formula & case & method & remark & result \\
\hline
α-cristobalite SiO2(101) with 4.9 single silanols per nm² & etch step (*CH2)(*O)2SiF + HF(g) → (*O)2SiF2 + *CH3 (HF breaking the Si-C back bond; CH2 in place of one of the site's O neighbours), 1.63 nm² cell & ωB97M-V//r2SCAN+rVV10 & r2SCAN+rVV10 missed its lab check on barriers & barrier height measured from the adsorbed state 2.46 eV; transition-state energy relative to the separated reactants 1.82 eV; activation energy of the reverse reaction 2.36 eV \\
hydrogen-covered silicon (001)-2×1 surface with its in-plane lattice parameter changed by −3.0% & reaction GeH4(g) + H* → GeH3* + H2(g) (exchange with a surface group; the two bonds swap partners) at a surface Si atom, 2.22 nm² cell & ωB97M-V//r2SCAN+rVV10 with a CCSD(T) cluster correction & not checked against measurements; a lower path may exist & ΔE‡ (from the adsorbed state) 3.01 eV; transition-state energy relative to the separated reactants 2.79 eV; reverse activation barrier measured from the adsorbed final state 3.13 eV; Ea,overall incl. desorption (largest energy increase from any state to a later one) 3.01 eV \\